First-principles data

[HISS] near-interface V_O–H defect in the o-Hf0.5Zr0.5O2(100)/a-SiO2 stack, located 0.3 Å inside the orthorhombic Hf0.5Zr0.5O2 layer from interface 2 (remark: one site in one model; the defect moves or rebonds away from this site; the passivant doesn't stay bonded at the defect; includes a wider rearrangement of the stack; its depth differs with its charge; not checked against measurements): energy required to remove the H atom to a free neutral atom at fixed defect charge +1 = 3.60 eV
[r²SCAN] an O vacancy with added H near the interface of amorphous HfO2 on amorphous SiO2 (model 2), 1.0 Å into the amorphous HfO2 from interface 1 (remark: one site in one model; a lower structure may be missing; the passivant doesn't stay bonded at the defect; its depth differs with its charge; not checked against measurements): energy required to remove the H atom to a free neutral atom at fixed defect charge +2 = 1.77 eV
[HSE] N dangling bond (backed by two Si) with added H near the interface of Si3N4 on the polar faces of GaN, 2.7 Å deep in a-Si3N4 on Ga-face GaN (0001), interface 1 (remark: one site in one model; a lower structure may be missing; not checked against measurements): binding energy relative to an isolated H atom with the Fermi level at midgap of GaN (positive = bound) = 4.44 eV, H binding energy relative to the gas-phase atom (positive when bound, electron chemical potential at the GaN CBM) = 2.83 eV
[HSE] Si on Ga's site with added H near the interface of Si3N4 on the polar faces of Al0.25Ga0.75N, interface 1: metal-face Al0.25Ga0.75N(0001)/Si3N4, 3.2 Å into Al0.25Ga0.75N (remark: one site in one model; not checked against measurements): energy required to remove the H atom to a free neutral atom at fixed defect charge 0 = 1.64 eV, H binding energy relative to the gas-phase atom (positive when bound, electron chemical potential at the Al0.25Ga0.75N CBM) = 1.64 eV
[HSE] Sn substituting for In, with H added, near the a-HfO2/a-In2O3 interface, in the amorphous In2O3, 3.0 Å away from interface 1 (remark: one site in one model; includes a wider rearrangement of the stack; its depth differs with its charge; not checked against measurements): energy required to remove the H atom to a free neutral atom at fixed defect charge +3 = 3.47 eV
[HSE] N on O's site with added H near the interface of amorphous Al2O3 on β-Ga2O3(-201), depth 1.1 Å in β-Ga2O3 (from interface 1) (remark: one site in one model; the passivant doesn't stay bonded at the defect; its depth differs with its charge; not checked against measurements): energy required to remove the H atom to a free neutral atom at fixed defect charge +1 = 3.74 eV
[HSE] P on Si's site with added H near the interface of HfO2/SiO2 on Si(001), 2.1 Å beneath the top (001) surface of Si in contact with SiO2, interface 1 (remark: one site in one model; includes a wider rearrangement of the stack; not checked against measurements): energy required to remove the H atom to a free neutral atom at fixed defect charge +1 = 0.87 eV, energy required to remove the H atom to a free neutral atom at fixed defect charge 0 = 3.02 eV, H binding energy with respect to the isolated atom, Fermi energy at the valence-band edge of Si (positive if binding is favourable) = 2.37 eV, binding energy Eb with respect to a free H atom (EF at Si mid-gap, Eb > 0 if bound) = 2.93 eV, dissociation energy to release a free H atom with the Fermi level at the CBM of Si (positive if bound) = 3.02 eV
[HSE] C on O's site with added H near the interface of amorphous SiO2 on amorphous InGaZnO4 (model 2), 3.4 Å into the amorphous InGaZnO4 from interface 2 (remark: one site in one model; not checked against measurements): energy required to remove the H atom to a free neutral atom at fixed defect charge -1 = 4.09 eV
[HISS] O vacancy with one extra H atom near the interface between (001)-oriented bixbyite In2O3 and an amorphous Al2O3 overlayer, in the amorphous Al2O3, 5.2 Å away from interface 1 (remark: one site in one model; the defect moves or rebonds away from this site; a lower structure may be missing; the passivant doesn't stay bonded at the defect; includes a wider rearrangement of the stack; not checked against measurements): energy gained by binding a free H atom with the Fermi level at the top of the valence band of bixbyite In2O3 = 6.32 eV, binding energy relative to an isolated H atom with the Fermi level at midgap of bixbyite In2O3 (positive = bound) = 4.54 eV, energy released on binding a free H atom with the Fermi level at the bottom of the conduction band of bixbyite In2O3 = 2.77 eV
[HISS] an O vacancy with added H near the interface of Al2O3 on GaN(0001), 4.8 Å into the amorphous Al2O3 from interface 1, the Ga face, (0001), of GaN against Al2O3 (remark: one site in one model; includes a wider rearrangement of the stack; not checked against measurements): H binding energy relative to the gas-phase atom (positive when bound, electron chemical potential at the GaN CBM) = 2.09 eV
[HSE] N substituting for O, with H added, near the a-Al2O3/a-InGaZn4O7 interface, in the amorphous Al2O3, 0.3 Å away from interface 1 (remark: one site in one model; includes a wider rearrangement of the stack; an unsure charge correction; not checked against measurements): energy required to remove the H atom to a free neutral atom at fixed defect charge +5 = 3.31 eV, energy required to remove the H atom to a free neutral atom at fixed defect charge +4 = 3.56 eV, Eb(H) at EF = EV of a-InGaZn4O7 (vs. free H atom, Eb > 0 means bound) = 4.37 eV
[HISS] V_S–H complex near the a-SiO2/1L-MoS2 interface, 1.5 Å from interface 1, on the MoS2 monolayer side (remark: one site in one model; a broken-symmetry spin state; not checked against measurements): energy required to remove the H atom to a free neutral atom at fixed defect charge -1 = 2.82 eV